DFT results

cubic yttrium(III) oxide (space group Ia-3), pair made of a zirconium dopant on an yttrium site and a vacant yttrium site, charge -1, spin 1/2, on the Y site with 6 O at a mean 2.28 Å and the Y site with 6 O at a mean 2.28 Å, about C1 symmetry, nucleus: Y with 6 O at 2.20 to 2.37 Å, 2.28 Å from the atom with the most spin by DFT-HSE06 (remark: this charge is never the stable one; the isotropic part lacks core polarization) → smallest-magnitude principal value of the ⁸⁹Y hyperfine tensor 7.28 MHz, ⁸⁹Y principal hyperfine coupling constant (intermediate in magnitude) 7.63 MHz, ⁸⁹Y hyperfine A-tensor eigenvalue of largest magnitude 7.92 MHz